First-principles data

| formula | case | method | remark | result |
|---|---|---|---|---|
| wurtzite GaN with Ca on 8.33% of the cation sites and Zr on 8.33% of the cation sites | (0001) film at -2% biaxial strain, one quasi-random Ga40Ca4Zr4N48 cell, uniform polarization reversal through the layered hexagonal structure | r²SCAN+rVV10 | not checked against measurements | activation barrier for ferroelectric switching 532.1 meV per formula unit; energy of the switched state referenced to the as-built state, dopants staying on the same sites 14.7 meV per formula unit; c-axis spontaneous polarization, half the polarization change on switching 132.2 μC cm⁻² |
| Si-alloyed polar Pca2₁ Hf₀.₇₅Zr₀.₂₅O₂ with Si on 6.25% of cation sites | stress-free, one quasi-random Hf23Zr7Si2O64 cell, uniform polarization reversal with the polar and spacer layers swapping roles | PBEsol | not checked against measurements | activation barrier for ferroelectric switching 40.7 meV per formula unit; energy of the switched state referenced to the as-built state, dopants staying on the same sites -1.0 meV per formula unit; c-axis spontaneous polarization, half the polarization change on switching 42.0 μC cm⁻² |
| polar orthorhombic (Pca21) Hf0.5Zr0.5O2 with Ba on 3.12% of the cation sites and compensating vacancies on 1.56% of the O sites | (001) film at +2% biaxial strain, one quasi-random Zr16Hf15BaO63 cell, uniform polarization reversal through the tetragonal structure | HSE06 on r²SCAN+rVV10 geometries | not checked against measurements; the tetragonal structure is no minimum here, so the path may pass by others | activation barrier for ferroelectric switching 40.9 meV per formula unit |
| polar orthorhombic (Pca21) HfO₂ with Sc on 6.25% of the cation sites and compensating vacancies on 1.56% of the O sites | (111) film at -2% biaxial strain, one quasi-random Hf30Sc2O63 cell, uniform polarization reversal through the tetragonal structure | HSE06 on r²SCAN+rVV10 geometries | not checked against measurements; the tetragonal structure is no minimum here, so the path may pass by others | activation barrier for ferroelectric switching 45.4 meV per formula unit |
| polar orthorhombic (Pca21) HfO₂ with Y on 12.5% of the cation sites and compensating vacancies on 3.12% of the O sites | (111) film at -2% biaxial strain, one quasi-random Hf28Y4O62 cell, uniform polarization reversal with oxygen crossing the cation planes, through Pbcm | r²SCAN+rVV10 | not checked against measurements | activation barrier for ferroelectric switching 179.1 meV per formula unit; energy of the switched state referenced to the as-built state, dopants staying on the same sites 24.4 meV per formula unit; c-axis spontaneous polarization, half the polarization change on switching 74.5 μC cm⁻²; spontaneous polarization along the film normal 44.3 μC cm⁻² |
| polar orthorhombic (Pca21) HfO₂ with Gd on 12.5% of the cation sites and compensating vacancies on 3.12% of the O sites | (001) film at +2% biaxial strain, one quasi-random Hf28Gd4O62 cell, lowest unconstrained path found for polarization reversal in 32 formula units | LDA | not checked against measurements | activation barrier for ferroelectric switching 36.7 meV per formula unit |
| Ti-alloyed polar Pca2₁ HfO₂ with Ti on 6.25% of cation sites | (001) film at +2% biaxial strain, one quasi-random Hf30Ti2O64 cell, lowest unconstrained path found for polarization reversal in 32 formula units | r²SCAN | not checked against measurements; the path passes a structure below both polar states; its saddle is one of uniform reversal | activation barrier for ferroelectric switching 3.3 meV per formula unit |
| polar orthorhombic (Pca21) ZrO2 with Y on 6.25% of the cation sites and Nb on 6.25% of the cation sites | (001) film at +2% biaxial strain, one quasi-random Zr28Y2Nb2O64 cell, lowest unconstrained path found for polarization reversal in 32 formula units | r²SCAN+rVV10 | not checked against measurements; the path passes a structure below both polar states; its saddle is one of uniform reversal | activation barrier for ferroelectric switching 11.5 meV per formula unit |
| Y- and H-doped o-HfO₂ (Pca2₁), Y on 3.12% of cation sites and H on 1.56% of anion sites | stress-free, one quasi-random Hf31YO63H cell, uniform polarization reversal with the polar and spacer layers swapping roles | r²SCAN | not checked against measurements; another path to the same state is lower | activation barrier for ferroelectric switching 68.3 meV per formula unit |
| polar orthorhombic (Pca21) Hf₀.₅Zr₀.₅O₂ with Sr on 3.12% of the cation sites and compensating vacancies on 1.56% of the O sites | (001) film at +1% biaxial strain, one quasi-random Zr16Hf15SrO63 cell, uniform polarization reversal with oxygen crossing the cation planes, through Pbcm | PBEsol | not checked against measurements | activation barrier for ferroelectric switching 151.3 meV per formula unit; energy of the switched state referenced to the as-built state, dopants staying on the same sites 0.6 meV per formula unit; c-axis spontaneous polarization, half the polarization change on switching 66.1 μC cm⁻² |
| wurtzite AlN with Ga on 12.5% of the cation sites and La on 12.5% of the cation sites | stress-free, one quasi-random Al36Ga6La6N48 cell, uniform polarization reversal through the layered hexagonal structure | r²SCAN | not checked against measurements | activation barrier for ferroelectric switching 314.5 meV per formula unit; energy of the switched state referenced to the as-built state, dopants staying on the same sites 2.3 meV per formula unit; c-axis spontaneous polarization, half the polarization change on switching 125.0 μC cm⁻² |
| oxygen-deficient ferroelectric o-phase HfO₂ (Pca2_1), uncompensated, O-site vacancy fraction 3.12% | (001) film at +2% biaxial strain, Hf32O62 cell, uniform polarization reversal with the polar and spacer layers swapping roles | r²SCAN+rVV10 | not checked against measurements; the path passes a structure below both polar states | activation barrier for ferroelectric switching 36.4 meV per formula unit |